Calculated properties

r²SCAN gives a random substitutional alloy of Co0.75Sc0.25Pt3 in Pm-3m, #221 a formation enthalpy of -0.36 eV/atom.
r²SCAN gives the (101) surface of NbRh in Pmma (ending in Rh over Nb) a mean in-plane tensile surface stress of 2.5 N/m.
r²SCAN predicts that Mn hopping between interstitial positions in zinc-blende ZnTe (doubly positive, unpaired electrons: 5) (remark: this method missed its lab check) has a 3D migration barrier of 0.50 eV.
r2SCAN with HSE06 band edges predicts that P at the Si position in monoclinic Ag2SiSe3 in P2_1/c, #14 (at the chemical potential limit most favorable to the defect) (remark: further charges may be stable) has a formation energy (charge +1, Fermi level at VBM) of -0.09 eV and a formation energy (charge -1, Fermi level at VBM) of 1.70 eV.
r²SCAN predicts that monoclinic ScCu2O4(11-1) in C2/c, #15 (O-terminated, with ScO beneath and, on the other side, O-terminated, with O and 3 Cu beneath) has a mean specific surface energy of 1.46 J/m2, a position of filled surface states above the valence band edge of 0.25 eV and a mean tensile surface stress averaged over in-plane directions of 1.4 N/m.
HSE06 predicts that a Hf-on-Sn antisite defect in monoclinic SnHfSi2O7 in C2, #5 (remark: further charges may be stable) has a transition level ε(2+/+) measured from the VBM of 3.07 eV, a transition level ε(2+/+) measured down from the CBM of 1.09 eV, a transition level ε(+/0) measured from the VBM of 3.10 eV and a transition level ε(+/0) measured down from the CBM of 1.06 eV.
r²SCAN predicts that trigonal Nb6Mg3O11(01-11) in P-3m1, #164 (terminated by a half-occupied layer of Mg, with Nb beneath, from the bulk band edges) has an electron affinity χ of 2.30 eV.
r2SCAN with HSE06 band edges gives Mg at the Y position in trigonal ScY2N3 in P-3m1, #164 (at the chemical potential limit most favorable to the defect) a defect formation enthalpy with the Fermi energy at midgap of 1.23 eV.
r2SCAN with HSE06 band edges gives Co at the Mg position in monoclinic ZnMg3O4 in Cm, #8 (position 2a, x/a = 0.25, y/b = 0, z/c = 0.92) a PL FWHM (300 K, electron capture, initial charge +1) of 0.64 eV.
HSE06 gives the (110) surface of MgF2 in Pbcn (ending in F over Mg, from the bulk band edges) an electron affinity χ of 0.63 eV.
r2SCAN with HSE06 band edges gives a missing N atom in monoclinic AlIn3N4 in Cm, #8 (2a position, fractional coordinates 0.43, 0, 0.1, equilibrated with the crystal's decomposition phases) (remark: further charges may be stable) a defect formation enthalpy with the Fermi energy at midgap of -0.02 eV.
DD-RSH-CAM gives Cl at the O position in trigonal AlSiO3 in P-31m, #162 a transition level ε(+/0) measured from the VBM of 5.77 eV, a transition level ε(+/0) measured down from the CBM of 3.00 eV, a transition level ε(0/-) measured from the VBM of 6.36 eV and a transition level ε(0/-) measured down from the CBM of 2.41 eV.
r²SCAN gives a neutral missing Ca atom in cubic SnCa6O8 in Fm-3m, #225 (Ca-rich regime) an E_form of 9.60 eV.
r²SCAN predicts that triclinic Ag2S2O7(100) in P-1, #2 (O-terminated, with O, O and 2 Ag beneath, from the bulk band edges) has an electron affinity χ of 3.97 eV.
r2SCAN with HSE06 band edges predicts that Se at the P position in pyrite-type PtP2 in Pa-3, #205 (at the chemical potential limit most favorable to the defect) (remark: further charges may be stable) has a formation energy (charge +1, Fermi level at VBM) of -0.22 eV and a formation energy (charge 0, Fermi level at VBM) of 1.33 eV.
HSE06 predicts that orthorhombic Ta2Sr2O7(100) in Cmcm, #63 (Ta2Sr2O7-terminated, with Ta2Sr2O7 beneath, from the bulk band edges) has an ionisation energy of 6.18 eV.
r2SCAN+rVV10 with HSE06 band edges gives a Bi-on-N antisite defect in cubic antiperovskite BiSr3N a transition level ε(+/0) measured from the VBM of 0.17 eV and a transition level ε(+/0) measured down from the CBM of 0.75 eV.
r2SCAN with HSE06 band edges predicts that F at the O position in triclinic Ti3HfO8 in P-1, #2 (Wyckoff 2i, at 0.42 0.63 0.65 in direct coordinates) (remark: further charges may be stable) has a transition level ε(+/0) measured from the VBM of 3.42 eV and a transition level ε(+/0) measured down from the CBM of 0.64 eV.
r²SCAN predicts that orthorhombic Ti4N3(010) in Cmmm, #65 (Ti2N-terminated, with Ti2N2 beneath) has a vacuum work function of 3.65 eV.
r2SCAN+rVV10 with HSE06 band edges gives Sm at the Mo position in 3R-MoSeS in R3m, #160 (at the chemical potential limit most favorable to the defect) (remark: further charges may be stable) a formation energy (charge -1, Fermi level at VBM) of 4.52 eV.
r²SCAN predicts that the (110) surface of half-Heusler YNiBi in F-43m (ending in YNiBi over YNiBi) has a γ_surf of 1.21 J/m2.
r2SCAN with HSE06 band edges predicts that O vacancy in Bi2Mo3O12 in P21/c (site 4e at 0.3 0.03 0.91, in the growth that favours it most) (remark: further charges may be stable) has a defect formation enthalpy with the Fermi energy at midgap of 0.42 eV.
r2SCAN+U+rVV10 gives monoclinic Mn2NiO6 in C2/m, #12 a computed monolayer bandgap Eg of 2.12 eV and a computed monolayer minimum same-spin direct bandgap of 2.17 eV.
HSE06 predicts that the complex formed by Zn at the In position and F at an interstitial site in bixbyite In2O3 in Ia-3, #206 (remark: Zn_In–F_i(+1) can rearrange into a lower defect; Zn_In–F_i can rearrange into a lower defect; shallow levels aren't counted) has a maximum stable defect charge q of 1 e.